ZrTe2 [P-3m1] was studied in r²SCAN+rVV10, where its V/N equals 31.0 Å3/atom.
Within PBE0, Al$_2$As$_4$BIn [Pm] is found to have a calculated direct gap E$_g$,dir of 1.932 eV.
Ag$_2$InMg [Fm$\bar{3}$m] (on the lattice of LiAg2In) was studied in CHGNet 0.3.0 (machine-learned potential) (remark: without LO-TO splitting), where its highest phonon wavenumber at q = 0 (without LO–TO splitting) equals 196 1/cm.
Within DFT (PBEsol), Ti$_2$W$_5$ [Fmmm] (+1.5% uniaxial strain along [001], other dimensions held) is found to have a mean density of states in a window of roughly ±0.2 eV centred on E$_F$ of 0.904 states/eV per atom, an E$_{strained}$ − E$_{unstrained}$ of 3.784 meV per atom and a stress along the uniaxial loading direction (positive for tension) of 5.464 GPa.